First-principles data

formula & symmetry & case & functional & remark & result \\
\hline
In2Al2AsSb3 & Imm2 & at 1 GPa & DFT-r2SCAN & - & electronic density of states near the Fermi level (within about 0.2 eV) 0.444 states/eV per atom \\
Zn2SeTe & No. 156 & - & DFT-r2SCAN & - & lowest q = 0 optical phonon frequency ν_opt (minus sign if imaginary) 48.01 cm⁻¹ \\
Ni3Cu3Sn2 & No. 6 & - & PBEsol+SOC & - & calculated band gap 0.0 eV \\
cubic perovskite SrHfO3 & - & - & DFT-PBE & doubtful & directionally averaged hole effective mass (harmonic mean) 1.264 m_e \\